| Crystal | Symmetry | Case | Method | Remark | Result |
|---|---|---|---|---|---|
| tetragonal sodium lanthanum titanate | P4/mmm, No. 123 | uniaxially strained by +1.6% along [110] | MACE-MPA-0 (machine-learned potential) | - | energy relative to the unstrained cell 2.338 meV/atom; uniaxial stress, positive in tension 3.910 GPa |
| CrAl3 | I4/mmm | -2% uniaxial strain along [001] | MACE-MPA-0 (machine-learned potential) | not the ground state | energy relative to the unstrained cell 2.015 meV/atom; uniaxial stress, positive in tension -2.200 GPa |
| BaCaTi2O6 | Pmm2 | +1.2% biaxial strain in the (100) plane | PBEsol | - | energy relative to the unstrained cell 2.283 meV/atom; mean in-plane stress, positive in tension 2.448 GPa |
| orthorhombic SnIn₅Ru₆ | Cmmm, No. 65 | biaxially strained by +1% in the (001) plane | MACE-MPA-0 (machine-learned potential) | - | energy relative to the unstrained cell 2.484 meV/atom; mean in-plane stress, positive in tension 2.336 GPa |
| trigonal TiV₂Si₂C₅ | P3m1, No. 156 | (0001) in-plane biaxial strain of +1%, no out-of-plane cell relaxation | mBEEF | - | energy relative to the unstrained cell 3.385 meV/atom; mean in-plane stress, positive in tension 5.011 GPa |
| monoclinic Mo₃WN₄ | C2/m, No. 12 | uniaxially strained by -2% along [001] | SevenNet-0 (machine-learned potential) | - | energy relative to the unstrained cell 3.974 meV/atom; uniaxial stress, positive in tension -6.465 GPa |
| monoclinic In₂Rh₄CaBa | P2/m, No. 10 | (001) in-plane biaxial strain of +3.6%, no out-of-plane cell relaxation | r2SCAN | doubtful | energy relative to the unstrained cell 27.52 meV/atom |
| tetragonal Co₄Y₂Si₃P | P4mm, No. 99 | uniaxially strained by +1% along [110] | PET-OMat-S (machine-learned potential) | - | energy relative to the unstrained cell 0.967 meV/atom; uniaxial stress, positive in tension 2.074 GPa |
| monoclinic Sn₃GeTe₄ | P2/c, No. 13 | uniaxially strained by +3% along [001] | PBEsol | - | energy relative to the unstrained cell 3.603 meV/atom; uniaxial stress, positive in tension 1.517 GPa |
| rock salt calcia | - | uniaxially strained by -2.4% along [110] | PBEsol | - | energy relative to the unstrained cell 4.936 meV/atom; uniaxial stress, positive in tension -4.857 GPa |
| In4GaP3As2 | Imm2 | +1% biaxial strain in the (001) plane | PBEsol | - | energy relative to the unstrained cell 1.336 meV/atom; mean in-plane stress, positive in tension 0.861 GPa |
| hexagonal AlTiB₄ | P6/mmm, No. 191 | biaxially strained by +3% in the (112̄0) plane | CHGNet 0.3.0 (machine-learned potential) | - | energy relative to the unstrained cell 10.11 meV/atom; mean in-plane stress, positive in tension 5.749 GPa |
| triclinic GaInB₂As₄ | P1, No. 1 | biaxially strained by +0.75% in the (001) plane | PBEsol | - | energy relative to the unstrained cell 0.967 meV/atom; mean in-plane stress, positive in tension 1.105 GPa |
| monoclinic WSe₃O₁₂ | C2, No. 5 | uniaxially strained by -1% along [001] | PBEsol | - | energy relative to the unstrained cell 0.774 meV/atom; uniaxial stress, positive in tension -2.197 GPa |
| Cd6S5Te | R3 | +1% uniaxial strain along [1-100], other dimensions held | Stillinger-Weber (force field) | - | energy relative to the unstrained cell 0.869 meV/atom; uniaxial stress, positive in tension 1.058 GPa |
| rhombohedral NiCo₂Fe₅ | R3m, No. 160 | (0001) in-plane biaxial strain of +3.6%, no out-of-plane cell relaxation | PET-OMat-S (machine-learned potential) | - | energy relative to the unstrained cell 36.57 meV/atom; mean in-plane stress, positive in tension 13.29 GPa |
| tetragonal Co₆SiSb | P4/mmm, No. 123 | uniaxially strained by -0.75% along [001] | SevenNet-l3i5 (machine-learned potential) | - | energy relative to the unstrained cell 0.209 meV/atom; uniaxial stress, positive in tension -0.738 GPa |
| wolframite-type magnesium tungsten oxide | - | uniaxially strained by -1.5% along [010], zero transverse strain | PET-OMAD-S+D3(BJ) (machine-learned potential) | - | energy relative to the unstrained cell 1.739 meV/atom; uniaxial stress, positive in tension -3.561 GPa |
| monoclinic Ba₂Ge₂AsP₃ | C2, No. 5 | uniaxially strained by +1.6% along [001] | r2SCAN | - | energy relative to the unstrained cell 1.581 meV/atom; uniaxial stress, positive in tension 1.224 GPa |
| thortveitite-type indium disilicate | - | uniaxially strained by +1.6% along [001] | PET-OMAD-S (machine-learned potential) | - | energy relative to the unstrained cell 1.301 meV/atom; uniaxial stress, positive in tension 2.220 GPa |
| monoclinic SnHgAg₂STe₃ | Cm, No. 8 | biaxially strained by -1.6% in the (010) plane | r2SCAN | - | energy relative to the unstrained cell 3.204 meV/atom; mean in-plane stress, positive in tension -1.002 GPa |
| TiSn3S8 | P3m1 | -2% uniaxial strain along [1-100] | rev-vdW-DF2 | - | energy relative to the unstrained cell 3.372 meV/atom; uniaxial stress, positive in tension -2.407 GPa |
| tetragonal Al₆ScCa | P4/mmm, No. 123 | biaxially strained by +1.5% in the (001) plane | PET-OMat-S (machine-learned potential) | - | energy relative to the unstrained cell 3.819 meV/atom; mean in-plane stress, positive in tension 2.136 GPa |
| tetragonal Ni₃Ti₅ | P4/mmm, No. 123 | biaxially strained by -2.4% in the (001) plane | SevenNet-0 (machine-learned potential) | - | energy relative to the unstrained cell 6.071 meV/atom; mean in-plane stress, positive in tension -2.627 GPa |